| crystal | case | functional | remark | result |
|---|---|---|---|---|
| SiH3N(CH3)2 + CH3SH → SiH3SCH3 + HN(CH3)2 (gas-phase protonolysis) | - | transition-state theory with Eckart tunneling on ωB97M-V//ωB97X-D3(BJ) | this method missed its lab check on rates; part of the path wasn't followed, so the barrier may be higher | log10 P_rxn (per collision, T = 100 °C, high-pressure limit) -14.7; log10 P_rxn (per collision, T = 200 °C, high-pressure limit) -12.8; log10 P_rxn (per collision, T = 300 °C, high-pressure limit) -11.5; log10 P_rxn (per collision, T = 400 °C, high-pressure limit) -10.6 |
| gas-phase abstraction Sc(acac)3 + H → Sc(CH3C(O)CHC(CH2)O)(acac)2 + H2 | acac: acetylacetonate | transition-state theory with Eckart tunneling on ωB97M-V//ωB97X-D3(BJ) | not checked against measurements | log10 P_rxn (per collision, T = 100 °C, high-pressure limit) -5.5; log10 P_rxn (per collision, T = 200 °C, high-pressure limit) -4.8; log10 P_rxn (per collision, T = 300 °C, high-pressure limit) -4.3; log10 P_rxn (per collision, T = 400 °C, high-pressure limit) -3.9 |
| InH(CH3)2 + H2 → InH2(CH3) + CH4 (gas-phase protonolysis) | - | transition-state theory with Eckart tunneling on ωB97M-V//ωB97X-D3(BJ) | this method missed its lab check on rates | log10 P_rxn (per collision, T = 100 °C, high-pressure limit) -22.7; log10 P_rxn (per collision, T = 200 °C, high-pressure limit) -18.8; log10 P_rxn (per collision, T = 300 °C, high-pressure limit) -16.2; log10 P_rxn (per collision, T = 400 °C, high-pressure limit) -14.3 |
| gas-phase protolysis NbH3Cp2 + HCOOH → NbH2(HCOO)Cp2 + H2 | - | transition-state theory with Eckart tunneling on ωB97M-V//ωB97X-D3(BJ) | this method missed its lab check on rates | log10 P_rxn (per collision, T = 100 °C, high-pressure limit) -17.7; log10 P_rxn (per collision, T = 200 °C, high-pressure limit) -14.9; log10 P_rxn (per collision, T = 300 °C, high-pressure limit) -13.1; log10 P_rxn (per collision, T = 400 °C, high-pressure limit) -11.7 |
| SiHCl2OH + H2O → SiHCl(OH)2 + HCl (gas-phase protonolysis) | - | transition-state theory with Eckart tunneling on ωB97M-V//ωB97X-D3(BJ) | this method missed its lab check on rates; part of the path wasn't followed, so the barrier may be higher | log10 P_rxn (per collision, T = 100 °C, high-pressure limit) -12.5; log10 P_rxn (per collision, T = 200 °C, high-pressure limit) -10.9; log10 P_rxn (per collision, T = 300 °C, high-pressure limit) -9.9; log10 P_rxn (per collision, T = 400 °C, high-pressure limit) -9.1 |
| the gas-phase protolysis Ni(acac)2 + HI → Ni(acac)I + Hacac | Hacac: acetylacetone (enol), acac: acetylacetonate | transition-state theory with Eckart tunneling on ωB97M-V//ωB97X-D3(BJ) (ωB97X-V for some structures) | this method missed its lab check on rates; a ground state's spin is unsure; overstated, as the saddle lies below the reactants | log10 P_rxn (per collision, T = 100 °C, high-pressure limit) -2.4; log10 P_rxn (per collision, T = 200 °C, high-pressure limit) -2.7; log10 P_rxn (per collision, T = 300 °C, high-pressure limit) -2.9; log10 P_rxn (per collision, T = 400 °C, high-pressure limit) -3.0 |
| the gas-phase ligand exchange Ti(CH3CH(CH3)O)4 + SiH2Cl2 → Ti(CH3CH(CH3)O)3Cl + SiH2ClOCH(CH3)2 | - | transition-state theory with Eckart tunneling on ωB97M-V//ωB97X-D3(BJ) | not checked against measurements; overstated, as the saddle lies below the reactants | log10 P_rxn (per collision, T = 100 °C, high-pressure limit) -7.3; log10 P_rxn (per collision, T = 200 °C, high-pressure limit) -7.2; log10 P_rxn (per collision, T = 300 °C, high-pressure limit) -7.1; log10 P_rxn (per collision, T = 400 °C, high-pressure limit) -7.1 |
| gas-phase abstraction step Co(TMEDA)Cl2 + CH3 → Co(CH3N(CH2)CH2CH2N(CH3)CH3)Cl2 + CH4 | tmeda: tetramethylethylenediamine | transition-state theory with Eckart tunneling on ωB97M-V//ωB97X-D3(BJ) | not checked against measurements; spin-contaminated | log10 P_rxn (per collision, T = 100 °C, high-pressure limit) -10.1; log10 P_rxn (per collision, T = 200 °C, high-pressure limit) -9.2; log10 P_rxn (per collision, T = 300 °C, high-pressure limit) -8.5; log10 P_rxn (per collision, T = 400 °C, high-pressure limit) -7.9 |
| RuO(NH2)F3 + NH3 → RuO(NH2)2F2 + HF (gas-phase protonolysis) | - | transition-state theory with Eckart tunneling on ωB97M-V//ωB97X-D3(BJ) | this method missed its lab check on rates; overstated, as the saddle lies below the reactants | log10 P_rxn (per collision, T = 100 °C, high-pressure limit) -2.5; log10 P_rxn (per collision, T = 200 °C, high-pressure limit) -3.1; log10 P_rxn (per collision, T = 300 °C, high-pressure limit) -3.4; log10 P_rxn (per collision, T = 400 °C, high-pressure limit) -3.6 |
| vapor-phase oxidative insertion of the acetylacetonate complex Rh(acac) into HF yielding RhH(acac)F | acac: acetylacetonate | transition-state theory with Eckart tunneling on ωB97M-V//ωB97X-D3(BJ) | this method missed its lab check on rates; a ground state's spin is unsure; needs a change of spin, so may be far slower; another path, which needs no crossing of spins, may set the rate; may be far slower at low pressure | common logarithm of the limiting high-pressure reaction probability per collision via the singlet route at 100 °C -5.2; common logarithm of the limiting high-pressure reaction probability per collision via the singlet route at 200 °C -5.1; common logarithm of the limiting high-pressure reaction probability per collision via the singlet route at 300 °C -5.0; common logarithm of the limiting high-pressure reaction probability per collision via the singlet route at 400 °C -4.9 |
| gas-phase protolysis Ru(CH2CHCH2)2(cod) + HCOOH → Ru(CH2CHCH2)(HCOO)(cod) + CH3CHCH2 | cod: 1,5-cyclooctadiene | transition-state theory with Eckart tunneling on ωB97M-V//ωB97X-D3(BJ) | this method missed its lab check on rates; part of the path wasn't followed, so the barrier may be higher; a far lower saddle may exist | log10 P_rxn (per collision, T = 100 °C, high-pressure limit) -10.7; log10 P_rxn (per collision, T = 200 °C, high-pressure limit) -9.7; log10 P_rxn (per collision, T = 300 °C, high-pressure limit) -8.9; log10 P_rxn (per collision, T = 400 °C, high-pressure limit) -8.4 |
| GeCl(NH2)3 + NH3 → Ge(NH2)4 + HCl (gas-phase protonolysis) | - | transition-state theory with Eckart tunneling on ωB97M-V//ωB97X-D3(BJ) | this method missed its lab check on rates | log10 P_rxn (per collision, T = 100 °C, high-pressure limit) -10.1; log10 P_rxn (per collision, T = 200 °C, high-pressure limit) -8.3; log10 P_rxn (per collision, T = 300 °C, high-pressure limit) -7.5; log10 P_rxn (per collision, T = 400 °C, high-pressure limit) -7.0 |